| formula | space group | case | theory | remark | result |
|---|---|---|---|---|---|
| YbHg | #221 | substitutional Sc impurity at the Yb site (ScYb), 1 in 16 | PBEsol | - | unit-cell parameter a 3.651 Å; avg. dopant–NN distance (8 neighbors) 3.078 Å; relative change in mean atomic volume -1.046 % |
| YGa₆AlN₈ | #111 | neutral antisite Al on the Ga sublattice (AlGa) (site 2 of 3), 32-atom cell, from the pure elements | HSE06 | - | E_form -1.76 eV |
| MgZrPd₂ | #225 | (110)-oriented surface, 6.9 Å film | rVV10 | - | theoretical bandgap energy 0.00 eV |
| PbSrHfS₄ | #65 | - | r²SCAN+SOC | doubtful | direction-averaged hole mass mh (harmonic mean) 0.996 m_0 |
| AuCl | I41/amd | I substituting for Cl, 6.25% I | DSH | - | theoretical width of the largest electronic gap close to EF 4.269 eV; theoretical HOMO-LUMO gap 4.269 eV |
| Ca3PdAl3Ge2 | P31m | As substituting for Ge, 1 in 6 | PET-OMat-S (machine-learned potential) | - | ΔE_sub -0.81 eV |
| AuAg₂Sn | #119 | (100)-oriented surface, 8.6 Å film | HISS | - | theoretical bandgap energy 0.00 eV |
| CuIn₅ | #140 | - | WC | doubtful: it includes the strain energy of another functional's geometry | ΔHf 0.05 eV atom⁻¹ |